Simulation summary

When a (11-20)-oriented AgInGe2O6 surface (R-3, No. 148) (7.8-Å-thick slab) is calculated with MACE-MPA-0 (machine-learned potential), the surface formation energy is 0.44 J/m2.